Calculated properties

## Mo16FeNi31 (Fmm2)
PBEsol results
ρ: 9.93 g/cc
formation energy ΔEcp relative to the most competing phases: 9 meV/atom
DOS at EF: 0.73 per eV per atom

## barium hexafluorostannate (BaSnF6) (R-3), (11-20)-oriented surface
r2SCAN+rVV10 results
electron affinity (semilocal DFT): 3.61 eV
E_vac − E_VBM (semilocal DFT): 9.98 eV

## Hg4MnIn2Te8 (I-4m2)
HSE06 results
calculated VBM–CBM gap: 1.17 eV

## In3AlAs4 (I-42m), (102) surface
r2SCAN results
remark: on (102), next to Al and As
r2SCAN H2(g) dissociative chemisorption barrier: 0.943 eV
r2SCAN dissociative adsorption energy of H2 (adjacent fragments): -0.12 eV
r2SCAN transition-state energy for H2 dissociation: 0.94 eV

## Fe3Co (P4/mmm)
r2SCAN results
shear modulus G: 108 GPa
Young's modulus (Y): 273 GPa

## DyZnPO (R-3m)
HSE06 results
average volume per atom: 16.5 Å³/atom

## Ta3GaC2 (P63/mmc)
r2SCAN results
enthalpy of formation: -0.63 eV atom⁻¹

## Ga4GeAs2Te (I-42m)
r2SCAN+rVV10 results
average volume per atom: 24.3 Å³/atom

## Mg32Si15C (Im-3m)
r2SCANh results
total magnetic moment per atom: 0.00 μB per atom

## Zn3BeS4 (R3m), Al interstitial defect
the study of a defect (r2SCAN, against HSE06's band edges) results
mid-gap defect formation energy in the most favourable chemical-potential limit: 3.42 eV
formation energy of the interstitial with the Fermi level at midgap, referenced to the pure element: 3.13 eV

## silver aluminium telluride (AgAlTe2) (I-42d)
derived from HSE06, and from the study of doping limits (r2SCAN, against HSE06's band edges) results
doping-limit window width: 1.39 eV

## LaBi3O4Br4 (Amm2)
r2SCAN+rVV10 results
shear modulus G: 28 GPa
Young's modulus (Y): 69 GPa